AcH₆Rh [R3̄m, rhombohedral], -2% (0001) biaxial strain by GGA-PBEsol (remark: without LO-TO splitting) -> top zone-centre optical mode 1956 1/cm
Co₃Nb₂NiSi₄ [C222, orthorhombic] by GGA-PBEsol -> incompressibility 219 GPa
Br₄Hf [P2/c, monoclinic] by HSE06+D3 -> theoretical energy band gap 4.41 eV
B₃CMo₆ [Amm2, orthorhombic] by r²SCAN (remark: without LO-TO splitting) -> top zone-centre optical mode 582 1/cm
YCoSi2 [Cmcm] by AM05+SOC -> electronic density of states near the Fermi level (within about 0.2 eV) 0.497 states/eV per atom
Ba2OPo [P4/nmm] by AM05 -> theoretical energy band gap 1.69 eV
HfO₇Ta₂ [Pa3̄, cubic] by r²SCAN -> static k value 8.4
AlGa₃O₁₂Y₄ [P1̄, triclinic] by GGA-PBEsol -> static k value 19.1
CdMg₄S₄Se [I4̄m2, tetragonal] by DD-r²SCANH -> theoretical energy band gap 4.57 eV
Li3SbS3Te [R3m] by DSH -> theoretical minimum vertical band gap 3.856 eV
Ir3Ga [P4/mmm] by r²SCAN -> electron-phonon resistivity at 300 K 15.1 micro-ohm cm
FeGe2 [I4/mcm] by r²SCAN -> net magnetic moment μ 0.56 μB/atom
Al₃GaMg₂O₈ [Cm, monoclinic] by GGA-PBEsol -> lowest zone-centre optic mode frequency (negative when imaginary) 90.00 1/cm, average ε∞ 3.527, long-wavelength index of refraction (isotropic average) 1.878
BaO₄Sr₃ [Pm3̄m, cubic], pressurized to 4 GPa by GGA-PBEsol -> mean atomic volume 17.2 Å³/atom
BrCa₂Sb [P4/mmm, tetragonal] by AM05 -> mean atomic volume 30.2 Å³/atom
GeO₄Ti [Cmmm, orthorhombic], -1.5% [001] uniaxial strain by PET-MAD-S 1.6 (machine-learned potential) -> strain energy 3.045 meV/atom, stress along the uniaxial loading direction (positive for tension) -6.591 GPa
KLi2Bi [Pmmn] by LDA (remark: without LO-TO splitting) -> top zone-centre optical mode 387 1/cm
InN₂Sc [P4̄m2, tetragonal] by GGA-PBEsol -> enthalpy of formation -0.88 eV atom⁻¹
InGa3P4 [R3m], on the lattice of InGa3As4 by CAM-B3LYP -> theoretical energy band gap 3.56 eV
LiNbO3-type MgO₃Si by rigid-ion Morse (force field) -> modulus of rigidity (Hill average) 93.40 GPa, E_Hill 243.8 GPa, elastic stiffness constant C11 423.3 GPa, elastic stiffness constant C12 174.6 GPa, elastic stiffness constant C13 97.68 GPa, elastic stiffness constant C33 324.2 GPa [measured: MgO3Si (Ca-poor pyroxene): shear modulus = 76 GPa; MgO3Si (phase not stated): Young's modulus = 90 GPa (ceramic)]
HfSiTi [I4/mmm, tetragonal] by MACE-MPA-0 (machine-learned potential) -> modulus of rigidity (Hill average) 78.55 GPa, E_Hill 201.1 GPa, elastic stiffness constant C11 192.8 GPa, elastic stiffness constant C12 123.1 GPa, elastic stiffness constant C13 118.4 GPa, elastic stiffness constant C33 286.6 GPa
Al₂Au₂SSe₃ [Pm, monoclinic] by HSE06+D3 (remark: without LO-TO splitting) -> top zone-centre optical mode 472 1/cm
AlMgPd₂ [Fm3̄m, cubic] by r²SCAN -> electron-phonon resistivity at 300 K 5.4 micro-ohm cm
H₆Li₂OS₃ [Cm, monoclinic] by SevenNet-0+D3(BJ) (machine-learned potential) -> mean atomic volume 13.7 Å³/atom